{"formula": "Au4Ag3Bi", "sg": "Pmma", "case": "neutral Au antisite on the Ag site (AuAg) (site 1 of 3), simulation box of 32 atoms", "xc": "SCAN+rVV10", "remark": "doubtful", "density of electronic states g(E) within roughly 0.4 eV on either side of the Fermi level [states/eV per atom]": 0.268}